First-principles data

Crystal & Symmetry & Case & Theory & Remark & Surface energy [J/m²] \\
\hline
(100)-oriented YSc$_2$InN$_4$ surface & I$\bar{4}$m2, no. 119 & 11.6 Å slab & PET-MAD-S 1.6+D3(BJ) (machine-learned potential) & - & 1.43 \\
ThRh2 & P63/mmc & (10-10) surface, 8.1 Å film & DFT-PBEsol & - & 1.76 \\
(100)-oriented Rb$_2$PdTe$_2$ surface & Immm, no. 71 & 4.0 Å slab & DFT (LDA) & - & 0.55 \\
(010)-oriented MnP-type NiGe surface & - & 6.9 Å slab & SevenNet-l3i5 (machine-learned potential) & - & 1.22 \\
Ti3CN2 & I4/mmm & (001) surface, 12.7 Å film & PET-MAD-S 1.6 (machine-learned potential) & - & 1.33 \\
Ga2AlAsSb2 & I-4m2 & (100) surface, 8.0 Å film & PBE+D3(BJ) & doubtful: it includes the strain energy of another functional's geometry & 0.74 \\
(11$\bar{2}$0)-oriented NiAl$_6$ surface & R$\bar{3}$m, no. 166 & 5.6 Å slab & PET-OMat-S (machine-learned potential) & - & 1.05 \\
(11$\bar{2}$0)-oriented Cd$_2$Zn$_3$S$_4$Te surface & R3m, no. 160 & 8.1 Å slab & revPBE+D3 & doubtful: it includes the strain energy of another functional's geometry & 0.46 \\